DFT results

formula & system & method & remark & result \\
\hline
amorphous hydrogenated silicon with 10 at.% hydrogen content (simulated as H$_{12}$Si$_{108}$) & reaction Si-Si + HF → Si-F + H-Si of one molecule with one Si-Si bond, mean value for 2 representative bonds & PBE0-D3(BJ) on r2SCAN+rVV10 geometries & barely checked against measurements; a learned potential made the glass; some cells of the glass have a lower form; probably about 0.2 eV too low, to judge by coupled cluster on molecules; many such bonds gave no path & barrier height ΔE‡ relative to the infinitely separated molecule and glass 1.63 eV \\
reaction of SiF$_3$–OSi(OH)$_2$F (model compound for SiO$_2$) with HF and the H$_3$O⁺ ion that cleaves the Si–O linkage in water & extra explicit H2O: 3, etchant: 1 mol/L, preassociated, mechanism: associative & PBE0-D3(BJ)/SMD//B3LYP-D4 & this method missed its lab check & activation free energy at 25 °C (largest rise from the reactants or any earlier minimum) 52.3 kJ mol⁻¹; log₁₀(k$_{TST}$/s⁻¹) per bond (25 °C, [preassociated etchant] = 1 M) 3.6 \\
rhombohedral molybdenum disulfide & Te atom occupying a S lattice site (Te$_\text{S}$), site 3a, first coordination shell 3 × Mo, average site–Mo distance 2.40 Å & r2SCAN+rVV10 with HSE06 band edges & - & stable dopant charge state q (the only one) 0.00 e \\
gaseous nBu⁻ & singlet, anion of: butyl radical & ωB97X-D3(BJ) & the ion is at best metastable & zero-point vibrational energy (ZPVE) 3.163 eV \\
H-covered Si0.5Ge0.5(001)-2×1, strained to the lattice of Si (−2.0%) & reaction Ge2H6(g) + H* → GeH3* + GeH4(g) (exchange with a surface group; the molecule's Ge atom gives one of its own H atoms to the leaving group, and takes the surface's) at a surface Si atom, 2.36 nm² cell & transition-state theory on HSE06-D3(BJ)//r2SCAN+rVV10 & not checked against measurements; a lower path may exist; one random arrangement of the alloy & log₁₀ of the first-order rate constant for reaction from the adsorbed state, in s⁻¹, at 800 °C 4.7; log₁₀ of the first-order rate constant for reaction from the adsorbed state, in s⁻¹, at 1000 °C 6.1 \\
cleavage of adsorbed CH$_3$CHCH into adsorbed CH$_3$CCH and one H adatom on the Si-terminated (021) face of TiSi$_2$ in the C49 structure (lattice constants ordered a < c < b) & - & harmonic transition-state theory on optB88-vdW//rev-vdW-DF2 & the same calculation in rev-vdW-DF2 missed its lab check on barriers & log10 k$_{fwd}$ (s⁻¹) at 200 °C 3.0; log10 k$_{fwd}$ (s⁻¹) at 300 °C 4.6; log10 k$_{fwd}$ (s⁻¹) at 400 °C 5.8; 300 °C reverse rate constant per site at unit coverages, log10(k/s⁻¹) 6.7 \\
silicon (Si) & S–Cl defect pair (S$_\text{Si}$–Cl$_\text{i}$), net magnetization 0 μB (q = +1), 1 μB (q = 0) & hybrid DFT (HSE06) & it has rearranged away from the named sites; such energies were too low in their lab check & vertical defect-to-conduction-band transition energy, initial charge 0 0.61 eV; vertical transition energy for radiative hole capture, initial charge state 0 0.53 eV \\
zinc telluride (ZnTe) & C in an interstitial position (C$_\text{i}$) & r2SCAN+rVV10 & this charge state isn't settled & shortest C–Zn bond length, q = 0 1.95 Å \\
bare, distorted (100) surface of cubic TaN & C atom (in C5H7O; bonded to O and 2 C) of reacted acetylacetone (enol) (split into C5H7O (on Ta) and OH (on Ta)), surface coverage 0.65 nm⁻² & PBEsol ΔSCF on r2SCAN+rVV10 geometries & its lab check passed, but had no case like this; the thin slab distorts; the surface is metastable, as it has a lower form; the slab is probably too thin, so it may be 0.4 eV off; other products may be lower & binding energy E$_b$ of the carbon 1s level with respect to the Fermi energy after calibration to one experimental line 285.23 eV \\
low-density a-InGaZnO$_4$ model with ρ = 5.24 g·cm⁻³ & Ga atom (neighbours O at 1.80, 1.82 and 1.90 Å; nearest metal Ga at 2.95 Å; 1.76 Å from the defect) with the most spin in its sphere at an O vacancy (charge +1; the missing O was bonded to 2 Ga and 1 Zn; nearest metals Ga at 1.8 Å, Ga at 1.8 Å, Zn at 2.2 Å, Ga at 3.2 Å and In at 3.4 Å) & LAK on r2SCAN geometries & a learned potential made the glass; this form is never the stable one in HSE06 & integrated s spin density within the atom's PAW sphere 0.044 electrons; n$_p$↑ − n$_p$↓ within the atomic PAW sphere 0.063 electrons; d spin density integrated over the atom's PAW sphere 0.015 electrons \\
Ta single atom on suspended monolayer h-BN containing a four-atom vacancy cluster (B + 3 nearest neighbours) & - & r2SCAN+rVV10 & not checked against measurements; leaving the opening costs more & cross-layer diffusion barrier starting at the landing site 0.02 eV \\
amorphous multicomponent oxide with In, Ga and Zn cations in a mole ratio of 3:2:1 & Ga atom (bonded to 4 O; 3.37 Å from the defect) at an O vacancy (charge +2; the missing O was bonded to 2 In and 1 Zn; nearest metals In at 2.3 Å, In at 2.6 Å, Zn at 2.8 Å, Ga at 2.9 Å and Ga at 3.4 Å) & DFT (r2SCAN) & not checked against measurements; a learned potential made the glass; without the cell's charged background, about 0.2 eV higher per unit of positive charge; with the core hole its sign may differ & Ga 1s binding energy shift without final-state effects, relative to the Ga average in the defect-free film -0.29 eV; initial-state Ga 1s core-level binding energy shift relative to the same atom in the defect-free structure 0.36 eV \\